First-principles data

[GGA-PBEsol] hydroxyl-terminated α-Al2O3(0001) (15.3 μ-OH/nm²), band of the O-H stretch of hydrogen-bonded OH bonded to two Al and Hf (one mode per cell) at the reacting site after the step O-H* + Hf(OMe)4 → O-Hf(OMe)3* + MeOH, supercell cross-section 1.4 nm² (remark: not checked against measurements; the product may have lower forms): IR intensity per cell from the dynamic dipole normal to the surface = 0.4 km/mol
[scalar-relativistic CCSD(T)] an isolated pair of neutral Ca and Bi atoms, lowest electronic state found, relative to the separate atoms (remark: not checked against measurements; lacks spin-orbit coupling, which matters here): two-body interaction energy at 1.8 Å separation = 11.30 eV, two-body interaction energy at 2 Å separation = 5.529 eV, two-body interaction energy at 2.2 Å separation = 2.573 eV
[LAK on r2SCAN geometries] a-InGaZnO (In:Ga:Zn = 4:2:3), O atom (bonded to 1 In, 1 Ga and 1 Zn; 1.77 Å from the defect) at interstitial H (charge +1; as a hydroxyl; nearest metals Ga at 2.3 Å, Zn at 2.4 Å, Ga at 2.8 Å, In at 3.1 Å and Zn at 3.2 Å) (remark: such values missed their lab check; a learned potential made the glass; the sign means little, as η is near 1): ¹⁷O NMR quadrupolar coupling parameter C_Q = -3.55 MHz
[GGA-PBEsol] antipolar o-ZrO2 (Pbca) with 3.12% Ca cation substitution compensated by 1.56% vacancies on the O sublattice, on a (001) polar-phase template at -3% epitaxial strain, in its own energetically favored orientation, one Zr31CaO63 quasirandom configuration (remark: not checked against measurements): calculated VBM–CBM gap (counting any defect levels) = 3.68 eV
[DD-RSH-CAM] cubic AsB (F-43m), cobalt replacing boron (Co_B) (remark: this method missed its lab check on levels): ZPL energy for electron capture by the 0 charge state = 1.33 eV, Franck–Condon relaxation energy on electron trapping by the 0 charge state = 0.12 eV, average phonon energy for electron capture in charge state 0 = 69 meV, lower-bound estimate of the Huang–Rhys parameter S for electron trapping in charge state 0 = 1.8, classical CC-diagram barrier to nonradiative electron trapping by a defect of charge 0 = 2.90 eV, photoluminescence peak energy for radiative recombination of a conduction-band electron with the defect in charge state 0 = 1.20 eV
[RPA@PBEsol//r2SCAN+rVV10] HCl adsorbed on the Mo(110)(2×1)-O surface with O in threefold hollows at 1/2 ML, coverage 0.89 × 10¹⁴ cm⁻², molecular state (remark: not checked against measurements; at best metastable, as a reacted form is lower in r2SCAN+rVV10): adsorption energy, defined as E(adsorbate/surface) − E(surface) − E(free adsorbate) = -0.25 eV
[transition-state theory on r2SCAN+rVV10] amorphous HfO2 with 6.7×10¹⁴ OH/cm², reaction O-H* + HfCp(NMe2)3 → O-Hf(C5H5)(NMe2)2* + HNMe2 (HfCp(NMe2)3 = (cyclopentadienyl)tris(dimethylamido)hafnium) at a full inhibitor layer of bis(dimethylamino)dimethylsilane (bound by SiMe2(NMe2)2 + H* → SiC4H12N* + C2H7N; 1.7 per nm²), less one molecule per cell,, 1.19 nm² supercell, gas pressure 10 Pa (remark: not checked against measurements; from a constrained structure, not a true saddle; one patch of a glass that a learned potential made; with estimated vibrations): Arrhenius activation energy referenced to the adsorbed state at 250 °C = 0.46 eV, lg(A/s⁻¹) for the forward reaction of the adsorbed reactant, T = 250 °C = 8.1, log10[k(250 °C)/s⁻¹] for the adsorbed precursor state reacting = 3.7, common logarithm of the rate coefficient for the reverse process (per second) at 250 °C = 9.4, log10 of the reactive sticking coefficient at 250 °C = -2.7
[ωB97M-V//PBE0-D3(BJ)] the gas-phase reaction RuO → Ru + O (remark: not checked against measurements; spin-orbit coupling is treated only roughly): bond dissociation enthalpy (BDE) at 298 K = 448.6 kJ mol⁻¹, Gibbs free energy change of the reaction at 298 K and 1 bar = 416 kJ mol⁻¹, Gibbs free energy change of the reaction at 500 K and 1 bar = 393 kJ mol⁻¹, Gibbs free energy change of the reaction at 700 K and 1 bar = 370 kJ mol⁻¹